{"compound": "CaRh2Si2", "space_group": "I4/mmm, No. 139", "system": "substitutional Al impurity at the Si site, sublattice concentration 1/10", "method": "PBEsol", "substitution energy [eV]": 0.69}
{"compound": "sodium monophosphide", "system": "thin film exposing the (001) face, about 10 Å thick, with lithium in place of the outermost sodium", "method": "PBEsol", "ionization potential [eV]": 3.63}